Relaxed structures from a DFT study of these cases:
- an O vacancy with added F near the interface of amorphous HfO2 on amorphous Al2O3
- an O vacancy near the interface of amorphous HfO2 on amorphous Al2O3

They can include metastable forms and reference structures, such as a clean host or a free molecule. Learned potentials proposed many of the starting structures, and made any amorphous part.

A periodic cell (Al52FHf40O157, charge +1), relaxed in HSE06:
250
Lattice="11 0 0 0 11 0 0 0 23.3476" pbc="T T T"
Al 3.314 7.164 0.021
O 0.765 4.518 0.153
Hf 0.053 6.553 0.245
Hf 1.203 9.507 0.337
Hf 4.706 2.287 0.433
O 2.423 0.176 0.53
O 9.684 3.07 0.511
O 3.763 5.459 0.531
O 7.133 7.263 0.6
Hf 8.18 1.836 0.798
Hf 4.521 9.991 0.972
Hf 8.072 8.939 1.078
O 1.748 7.613 1.163
O 10.058 8.227 1.15
O 4.423 7.827 1.333
O 8.591 10.979 1.474
O 7.467 4.989 1.579
O 1.004 1.947 1.676
O 6.321 9.82 1.797
Hf 5.353 5.816 1.853
O 4.408 1.145 2.005
O 5.064 3.753 1.951
O 10.184 5.636 2.008
Hf 0.075 3.773 2.148
O 0.879 9.87 2.343
O 7.066 1.762 2.617
O 3.429 9.933 2.643
Hf 2.356 0.728 2.746
O 1.636 4.416 3.056
Hf 2.892 7.999 3.065
Hf 10.658 8.359 3.143
O 8.444 9.032 3.16
Hf 8.434 5.27 3.311
O 3.899 6.28 3.321
Hf 7.39 10.888 3.35
O 9.538 3.49 3.525
O 6.599 6.465 3.493
Hf 5.292 2.635 3.657
O 1.169 7.208 3.706
O 3.484 1.83 4.136
O 9.419 6.968 4.18
O 7.087 3.978 4.33
O 1.26 0.871 4.432
O 8.957 0.572 4.474
O 4.511 4.232 4.608
Hf 2.61 5.152 4.597
Hf 7.465 7.934 4.731
O 6.363 9.758 4.727
Hf 8.38 2.519 5.038
O 3.229 8.525 4.954
O 10.759 9.172 4.976
O 6.442 1.584 5.163
Hf 10.758 0.129 5.455
O 1.892 3.526 5.578
Hf 5.724 5.557 5.626
O 7.748 6.051 5.749
O 5.76 7.588 5.862
O 1.341 6.062 6.048
Hf 4.647 9.29 6.009
O 4.169 0.273 6.103
Hf 2.621 1.644 6.084
O 10.069 5.105 6.136
Hf 10.531 7.194 6.073
O 10.274 2.083 6.17
O 8.57 8.614 6.224
O 3.818 5.86 6.471
O 1.403 0.047 6.814
O 8.11 3.186 6.902
O 4.33 2.829 7.007
Hf 0.645 4.157 7.027
Hf 5.646 1.264 7.177
O 0.923 8.219 7.305
O 9.889 10.637 7.394
O 7.719 0.829 7.508
O 6.273 5.018 7.517
Hf 8.425 5.123 7.474
Hf 2.568 6.96 7.617
Hf 7.913 9.843 7.575
O 5.869 10.128 7.692
O 1.599 2.451 7.839
O 9.592 6.94 7.85
O 3.697 8.697 7.84
Hf 9.42 1.809 8.062
Hf 0.621 9.959 8.315
O 10.07 3.813 8.413
O 1.485 5.395 8.425
Hf 4.872 4.056 8.614
O 3.856 0.811 8.698
O 5.985 2.382 8.921
O 4.081 5.93 9.323
O 10.995 0.827 9.363
O 8.377 9.233 9.365
Hf 4.311 9.951 9.393
O 8.381 5.492 9.527
Hf 2.207 1.702 9.62
O 3.176 3.544 9.695
O 2.105 10.34 9.738
Hf 9.426 7.346 9.844
O 10.993 8.709 9.885
O 8.865 2.182 9.984
O 5.782 8.449 10.021
O 2.23 7.346 10.06
Hf 2.167 5.254 10.3
O 5.868 10.954 10.414
Hf 9.568 4.049 10.494
O 0.782 3.798 10.56
O 5.605 3.995 10.791
Hf 5.579 1.905 10.868
Hf 4.497 7.184 10.879
O 10.525 6.049 10.987
Hf 7.248 9.601 11.066
Hf 1.556 9.024 11.247
O 3.664 9.03 11.233
Hf 10.182 0.863 11.284
O 3.701 1.514 11.268
O 8.364 7.848 11.492
O 1.273 1.46 11.598
O 8.25 0.265 11.761
O 8.245 4.441 12.033
Al 6.514 4.759 12.043
O 6.093 6.495 12.044
O 10.15 2.713 12.106
O 3.148 5.976 12.077
O 10.983 10.133 12.083
Al 0.846 3.196 12.23
Al 2.722 1.224 12.745
O 6.45 2.05 12.693
Al 10.592 6.197 12.74
F 0.74 7.555 12.819
Al 7.454 7.322 12.971
O 6.832 9.084 12.994
O 0.592 4.804 13.113
O 2.128 10.414 13.189
Al 8.107 1.31 13.32
O 2.216 2.944 13.355
O 9.002 6.31 13.57
O 4.205 0.656 13.688
O 9.817 0.722 13.674
O 6.581 4.562 13.833
Al 3.045 6.415 13.768
Al 0.327 10.657 13.857
Al 8.353 4.509 13.97
O 3.534 8.125 14.016
Al 5.617 1.527 14.2
O 8.621 2.783 14.287
Al 3.563 9.991 14.261
O 7.013 0.455 14.518
O 4.5 5.849 14.575
Al 1.498 4.051 14.693
Al 6.846 9.696 14.662
O 6.769 7.316 14.75
O 0.878 1.18 14.855
Al 10.211 2.088 14.902
O 2.005 5.786 15.066
Al 4.951 7.578 15.079
Al 5.482 4.563 15.181
O 10.831 9.611 15.196
O 10.816 3.783 15.339
O 5.176 9.485 15.263
O 5.255 2.785 15.407
O 8.233 9.168 15.623
O 8.41 5.17 15.798
O 3.044 10.749 15.786
Al 8.213 7.291 15.898
Al 2.187 1.303 16.04
O 2.389 3.156 15.989
O 9.986 7.053 16.184
O 9.659 1.192 16.322
Al 10.225 5.153 16.432
Al 9.33 10.399 16.356
Al 0.059 8.435 16.496
O 4.345 7.363 16.713
Al 2.25 6.22 16.828
O 5.881 4.866 16.914
Al 4.333 10.289 17.017
O 1.626 7.891 17.147
Al 5.523 2.378 17.179
O 5.292 0.711 17.3
O 0.709 5.474 17.338
O 7.262 2.827 17.384
Al 7.66 4.639 17.363
O 7.38 7.151 17.497
Al 8.536 1.641 17.575
O 10.366 9.68 17.623
O 8.033 10.965 17.616
O 2.487 1.517 17.745
Al 2.546 3.353 17.782
Al 5.645 7.623 17.848
O 9.576 4.356 17.932
O 3.199 5.152 17.881
O 5.548 9.343 18.024
O 2.963 10.05 18.215
O 4.41 3.15 18.411
Al 4.904 4.969 18.46
Al 2.121 8.634 18.686
Al 6.896 10.241 18.707
O 1.171 3.529 18.941
Al 0.162 5.036 19.035
O 9.156 2.04 19.144
O 7.636 5.115 19.096
O 5.328 6.569 19.186
Al 10.704 10.363 19.234
Al 2.69 0.493 19.259
Al 8.031 6.952 19.286
O 9.754 6.847 19.503
O 7.663 8.842 19.508
O 0.864 0.62 19.561
Al 8.832 3.823 19.6
O 0.683 8.969 19.666
O 1.143 6.247 19.947
O 3.07 7.916 19.95
O 6.718 0.422 20.09
Al 1.005 2.298 20.198
O 2.758 1.99 20.278
O 5.359 4.428 20.265
Al 3.981 3.208 20.396
O 9.457 10.765 20.386
Al 8.279 1.268 20.533
O 10.283 4.218 20.546
Al 0.023 7.539 20.456
O 3.792 10.644 20.539
Al 2.707 6.311 20.787
O 7.847 3.026 20.862
Al 5.734 6.085 20.985
O 7.279 6.976 21.007
O 2.996 4.536 21.126
Al 3.991 8.89 21.143
Al 7.258 8.713 21.216
Al 5.296 0.304 21.254
O 5.077 2.242 21.421
O 5.675 9.376 21.533
Al 6.396 3.485 21.639
O 4.335 6.968 21.72
O 0.498 2.417 21.912
Al 9.555 10.622 22.131
O 0.071 8.076 22.162
O 8.496 1.008 22.307
Al 10.391 3.871 22.357
O 6.404 5.092 22.401
O 1.948 6.353 22.427
O 8.396 9.312 22.434
O 9.452 5.532 22.722
O 3.131 8.973 22.782
Al 2.518 4.574 22.9
O 0.085 10.948 22.883
O 5.178 0.394 23.032
O 2.843 2.812 23.23
Al 1.366 1.572 23.286
O 6.633 2.723 23.296
Al 7.782 5.732 23.319
